1. tetragonal Fe$_{12}$Pt$_3$Pd (I4/mmm), +1% [001] uniaxial strain: DFT-PBEsol mean lateral strain ε$_{lat}$ -0.430 %
2. CuAu-ordered GaAs$_{0.5}$P$_{0.5}$: GFN1-xTB (tight binding) V/N 23.2 A^3/atom
3. antifluorite Mg$_2$Si: DFT-PBEsol bulk modulus B$_0$ 56 GPa; vs measured: bulk modulus = 55 GPa (Voigt average from measured stiffnesses)
4. cubic BaSrZr$_2$O$_6$ (Fm$\bar{3}$m), pressure: 8 GPa: DFT-PBE (remark: doubtful) hole conductivity effective mass (directional harmonic mean) 1.249 m0
5. rhombohedral ordered In$_{0.5}$Ga$_{0.5}$O (R3m): MACE-MPA-0+D3(BJ) (machine-learned potential) formation energy per atom -1.32 eV per atom
6. YAlN2 (C2/m): DFT-r2SCAN ε$_∞$ (isotropic average) 5.440, long-wavelength refractive index n$_∞$ averaged over polarisation directions 2.332
7. rhombohedral ordered Ge$_{0.7}$Si$_{0.3}$ (R3m): Tersoff (force field) elastic stiffness constant C$_{44}$ 52.25 GPa, Poisson's ratio ν$_H$ in the Hill approximation 0.218, calculated Vickers hardness (empirical relation) 8.605 GPa, v$_L$ (polycrystal) 5.914 km/s, v$_t$ (polycrystal) 3.553 km/s, Debye characteristic temperature from elastic data 418.8 K
8. Pt (Fm-3m), at 12 GPa: DFT-r2SCAN a-axis lattice constant 3.892 angstrom, crystal density 21.98 g/cc, average nearest-neighbor distance ⟨d$_{NN}$⟩ 2.752 angstrom, smallest first-neighbour distance of platinum 2.752 angstrom, d$_{max}$ from Pt to its first coordination shell 2.752 angstrom, volume change -3.860 %; vs measured: Pt (fcc, Fm-3m) at ambient pressure: a = 3.923 Å (298 K, X-ray diffraction); Pt (native platinum, Fm-3m) at ambient pressure: density = 21.5 g/cm³
9. cubic LiAgO (F$\bar{4}$3m): MACE-MPA-0 (machine-learned potential) frequency of the lowest Γ-point optical mode (negative values denote imaginary frequencies) 95.62 cm-1
10. δ-LiV$_2$O$_5$: RPBE (remark: doubtful: it includes the strain energy of another functional's geometry) formation energy per atom -2.13 eV per atom
11. SrCaTi2O6 (P4/mmm): DFT-HSE06 computed band gap 3.36 eV
12. trigonal VNbN (P3m1): DFT-PBEsol crystal density 7.341 g/cc, average nearest-neighbor distance ⟨d$_{NN}$⟩ 2.045 angstrom, a-axis lattice constant 2.991 angstrom, unit-cell parameter c 4.609 angstrom, average distance from the V site to its 3 nearest neighbors 1.994 angstrom